Calculated properties

electron-induced heterolytic cleavage CoS2 → CoS⁺ + S⁻ in the gas phase / r²SCAN-D4//ωB97X-D3(BJ) (remark: not checked against measurements; a ground state's spin is unsure) / thermodynamic threshold (T = 0 K): 9.08 eV
gas-phase ion-pair formation e⁻ + Ru(allyl)2(CO)2 → Ru(allyl)2(CO)⁻ + CO⁺ + e⁻ / PBE0-D3(BJ)//ωB97X-D3(BJ) (remark: not checked against measurements) / thermodynamic threshold (T = 0 K): 14.86 eV
dissociative electron capture by Sb(SiH3)2 in the gas phase giving Sb(SiH3) + SiH3⁻ / r²SCAN-D4//ωB97X-D3(BJ) (remark: not checked against measurements) / thermodynamic threshold (T = 0 K): 0.98 eV
gas-phase dissociative ionization e⁻ + SiMe(OSiH3) → Si(OSiH3)⁺ + CH3 + 2 e⁻ / PBE0-D3(BJ)//ωB97X-D3(BJ) (remark: not checked against measurements) / thermodynamic threshold (T = 0 K): 9.44 eV
gas-phase dissociative ionization e⁻ + InMe(dmp) → In(dmp)⁺ + CH3 + 2 e⁻, dmp: 3-dimethylaminopropyl / r²SCAN-D4//ωB97X-D3(BJ) (remark: not checked against measurements) / thermodynamic threshold (T = 0 K): 7.36 eV
the gas-phase dissociative electron attachment e⁻ + EtNH2 → CH2NH2⁻ + CH3, parent molecule: ethylamine / PBE0-D3(BJ)//ωB97X-D3(BJ) (remark: not checked against measurements) / thermodynamic threshold (T = 0 K): 4.08 eV
gas-phase ion-pair formation e⁻ + WCl5(SMe) → WCl4(SMe)⁺ + Cl⁻ + e⁻ / ωB97M-V//ωB97X-D3(BJ) (remark: not checked against measurements) / thermodynamic threshold (T = 0 K): 6.47 eV
dissociative electron ionisation of an isolated CoHCl molecule into CoCl⁺, atomic hydrogen and 2 outgoing electrons / CCSD(T)//ωB97X-D3(BJ) (remark: not checked against measurements) / thermodynamic threshold (T = 0 K): 11.41 eV
gas-phase negative ion formation via e⁻ + SF3Cl → SF3 + Cl⁻ / r²SCAN-D4//ωB97X-D3(BJ) (remark: not checked against measurements) / thermodynamic threshold (T = 0 K): -1.20 eV
the gas-phase dissociative electron attachment e⁻ + InMe(iBu) → InMe⁻ + iBu / ωB97M-V//ωB97X-D3(BJ) (remark: not checked against measurements) / thermodynamic threshold (T = 0 K): 0.88 eV
gas-phase EI fragmentation pathway W(CF3)F5 + e⁻ → W(CF3)F4 + F⁺ + 2e⁻ / ωB97M-V//ωB97X-D3(BJ) (remark: not checked against measurements) / thermodynamic threshold (T = 0 K): 21.72 eV
gas-phase ion-pair formation e⁻ + GaH3(PMe3) → GaH2(PMe3)⁺ + H⁻ + e⁻ / ωB97M-V//ωB97X-D3(BJ) (remark: not checked against measurements) / thermodynamic threshold (T = 0 K): 7.90 eV
gas-phase dissociative electron attachment e⁻ + ZnCl(OMe) → ZnCl⁻ + OCH3 / r²SCAN-D4//ωB97X-D3(BJ) (remark: not checked against measurements) / thermodynamic threshold (T = 0 K): 1.22 eV
electron-induced heterolytic cleavage ReO2Br → ReOBr⁺ + O⁻ in the gas phase / CCSD(T)//ωB97X-D3(BJ) (remark: not checked against measurements; some of this molecule's thresholds have a large triples correction) / thermodynamic threshold (T = 0 K): 14.26 eV
dissociative electron capture by gaseous MoOBr2 to give MoOBr⁻ and atomic bromine / ωB97M-V//ωB97X-D3(BJ) (remark: not checked against measurements; a ground state's spin is unsure) / thermodynamic threshold (T = 0 K): 2.16 eV
gas-phase dissociative electron attachment e⁻ + SnMe2Br → SnMeBr⁻ + CH3 / r²SCAN-D4//ωB97X-D3(BJ) (remark: not checked against measurements) / thermodynamic threshold (T = 0 K): -0.03 eV
dissociative electron capture by gaseous InOBr to give InBr⁻ and atomic oxygen / CCSD(T)//ωB97X-D3(BJ) (remark: not checked against measurements) / thermodynamic threshold (T = 0 K): 1.75 eV
the gas-phase dissociative ionization e⁻ + RuCp(CO)2 → RuCp(CO)⁺ + CO + 2 e⁻ / r²SCAN-D4//ωB97X-D3(BJ) (remark: not checked against measurements) / thermodynamic threshold (T = 0 K): 9.19 eV
the gas-phase ion-pair formation e⁻ + SFBr → SBr⁺ + F⁻ + e⁻ / B2GP-PLYP-D3(BJ)//ωB97X-D3(BJ) (remark: not checked against measurements) / thermodynamic threshold (T = 0 K): 9.27 eV
electron-induced heterolytic cleavage TaI4 → TaI3⁺ + I⁻ in the gas phase / PBE0-D3(BJ)//ωB97X-D3(BJ) (remark: not checked against measurements) / thermodynamic threshold (T = 0 K): 7.20 eV
InCl3⁺ + CO + 2e⁻ channel in electron ionization of gas-phase InCl3(CO) / r²SCAN-D4//ωB97X-D3(BJ) (remark: not checked against measurements) / thermodynamic threshold (T = 0 K): 11.15 eV
gas-phase ion-pair formation e⁻ + BHMe → BMe⁺ + H⁻ + e⁻ / CCSD(T)//ωB97X-D3(BJ) (remark: not checked against measurements) / thermodynamic threshold (T = 0 K): 11.18 eV
the gas-phase dissociative electron attachment e⁻ + ZnEt(nPr) → Zn(nPr) + C2H5⁻ / B2GP-PLYP-D3(BJ)//ωB97X-D3(BJ) (remark: not checked against measurements) / thermodynamic threshold (T = 0 K): 3.08 eV
the gas-phase ion-pair formation e⁻ + ZnCl(NH2) → Zn(NH2)⁺ + Cl⁻ + e⁻ / B2GP-PLYP-D3(BJ)//ωB97X-D3(BJ) (remark: not checked against measurements) / thermodynamic threshold (T = 0 K): 8.97 eV
gas-phase dissociative electron attachment e⁻ + MoO2Cl(OtBu) → MoO2(OtBu) + Cl⁻ / PBE0-D3(BJ)//ωB97X-D3(BJ) (remark: not checked against measurements) / thermodynamic threshold (T = 0 K): 0.79 eV
the gas-phase ion-pair formation e⁻ + MoOCl(NEtMe) → MoCl(NEtMe)⁺ (rearranged) + O⁻ + e⁻ / r²SCAN-D4//ωB97X-D3(BJ) (remark: not checked against measurements; a ground state's spin is unsure) / thermodynamic threshold (T = 0 K): 11.75 eV
gas-phase EI fragmentation pathway MoH2F + e⁻ → MoHF + H⁺ + 2e⁻ / B2GP-PLYP-D3(BJ)//ωB97X-D3(BJ) (remark: not checked against measurements) / thermodynamic threshold (T = 0 K): 16.08 eV
gas-phase dissociative electron attachment e⁻ + Zn(nBu) → Zn + nBu⁻ / PBE0-D3(BJ)//ωB97X-D3(BJ) (remark: not checked against measurements) / thermodynamic threshold (T = 0 K): 0.66 eV
gas-phase negative ion formation via e⁻ + POI → PI + O⁻ / r²SCAN-D4//ωB97X-D3(BJ) (remark: not checked against measurements) / thermodynamic threshold (T = 0 K): 4.73 eV
gas-phase ion-pair formation e⁻ + ScCp3 → ScCp2⁺ + Cp⁻ + e⁻ / B2GP-PLYP-D3(BJ)//ωB97X-D3(BJ) (remark: not checked against measurements) / thermodynamic threshold (T = 0 K): 6.49 eV
gas-phase negative ion formation via e⁻ + HCOCl → CHCl + O⁻ / ωB97M-V//ωB97X-D3(BJ) (remark: not checked against measurements; a ground state's spin is unsure) / thermodynamic threshold (T = 0 K): 6.26 eV
gas-phase negative ion formation via e⁻ + Si2HCl5 → SiHCl2SiCl2 + Cl⁻, parent molecule: pentachlorodisilane / B2GP-PLYP-D3(BJ)//ωB97X-D3(BJ) (remark: not checked against measurements) / thermodynamic threshold (T = 0 K): 1.01 eV